An antimony substitutional on gallium in GaAl3P4 in P-43m, #215 (ordered alloy) was studied in r2SCAN with HSE06 band edges (remark: such peaks were too low in GaN), where its luminescence peak if a centre of charge +2 captures an electron radiatively equals 0.97 eV.
Cobalt at an interstitial site in InAlP2 in P-4m2, #115 was studied in r2SCAN with HSE06 band edges (remark: a lower state may be missing; such peaks were too low in GaN), where its luminescence peak if a centre of charge 0 captures a hole radiatively equals 1.30 eV.
Within r2SCAN with HSE06 band edges + a polaron self-interaction correction, a barium substitutional on dysprosium in bixbyite dysprosia (at the 8a Wyckoff position with 6 O nearest neighbours, average distance 2.28 Å) (remark: a charge may not be stable; such peaks were too low in GaN; this method missed its lab check on levels) is found to have a luminescence peak if a centre of charge 0 captures an electron radiatively of 3.22 eV.
Within r2SCAN with HSE06 band edges, a platinum substitutional on zinc in MgZn7Se8 in F-43m, #216 (alloy with ordered site occupancy, 4b crystallographic site with 4 adjacent selenium atoms, 2.47 Å away on average) (remark: such peaks were too low in GaN) is found to have a luminescence peak if a centre of charge +1 captures an electron radiatively of 1.42 eV.
A palladium substitutional on cadmium in wurtzite cadmium sulphide was studied in r2SCAN+rVV10 with HSE06 band edges (remark: such peaks were too low in GaN), where its luminescence peak if a centre of charge +1 captures an electron radiatively equals 1.19 eV.
Re on Al's site in InAl3P4 in P-43m (an ordered alloy) was studied in r2SCAN with HSE06 band edges (remark: such peaks were too low in GaN), where its luminescence peak if a centre of charge +1 captures an electron radiatively equals 1.28 eV.
Sn on Si's site in ZrSiO4 in I41/amd was studied in r2SCAN with HSE06 band edges (remark: such peaks were too low in GaN), where its luminescence peak if a centre of charge -2 captures a hole radiatively equals 3.60 eV.
A cadmium substitutional on yttrium in YAl3N4 in Cm, #8 (ordered alloy) was studied in r2SCAN with HSE06 band edges (remark: such peaks were too low in GaN; this method missed its lab check on levels), where its luminescence peak if a centre of charge 0 captures an electron radiatively equals 1.97 eV.
Within r2SCAN with HSE06 band edges + a polaron self-interaction correction, a barium substitutional on scandium in cubic scandia in Ia-3, #206 (at the 8a Wyckoff position with 6 O nearest neighbours, average distance 2.12 Å) (remark: a charge may not be stable; such peaks were too low in GaN; this method missed its lab check on levels) is found to have a luminescence peak if a centre of charge 0 captures an electron radiatively of 3.34 eV.
An arsenic substitutional on tantalum in orthorhombic SBT in Cmc21, #36 was studied in r2SCAN with HSE06 band edges + a polaron self-interaction correction (remark: such peaks were too low in GaN), where its luminescence peak if a centre of charge +1 captures an electron radiatively equals 1.87 eV.
Within r2SCAN with HSE06 band edges, palladium at an interstitial site in magnesium aluminum oxide spinel (remark: a lower state may be missing; such peaks were too low in GaN) is found to have a luminescence peak if a centre of charge 0 captures a hole radiatively of 2.65 eV.
Within r2SCAN with HSE06 band edges, an iridium substitutional on carbon in silicon carbodiimide nitride in Aea2, #41 (remark: such peaks were too low in GaN) is found to have a luminescence peak if a centre of charge 0 captures an electron radiatively of 2.39 eV.
Within r2SCAN+rVV10 with HSE06 band edges, Mo on Sb's site in stibnite Sb2S3 in Pnma (on the 4c site with 5 S neighbours at a mean 2.70 Å) (remark: a charge may not be stable; such peaks were too low in GaN) is found to have a luminescence peak if a centre of charge +1 captures an electron radiatively of 0.80 eV.
Gold at an interstitial site in HZO in P-1, #2 (ordered alloy) was studied in r2SCAN with HSE06 band edges (remark: a lower state may be missing; the carriers may be the host's own; an unsure finite-size correction; such peaks were too low in GaN), where its luminescence peak if a centre of charge +3 captures an electron radiatively equals 2.02 eV.
Within r2SCAN with HSE06 band edges, an iron substitutional on zirconium in orthorhombic PZO (remark: such peaks were too low in GaN; this method missed its lab check on levels) is found to have a luminescence peak if a centre of charge -2 captures a hole radiatively of 1.89 eV.
Interstitial N in cristobalite-like GeSe2 in I-42d was studied in r2SCAN+rVV10 with HSE06 band edges (remark: a lower state may be missing; such peaks were too low in GaN), where its luminescence peak if a centre of charge -1 captures a hole radiatively equals 0.55 eV.